BeAl2VO6 (space group P-1); r2SCAN+U; net spin moment 0.00 μ_B/atom
sodium cobalt tin oxide (NaCoSnO4) (space group P2_1/c); r²SCAN; net spin moment 0.00 μ_B/atom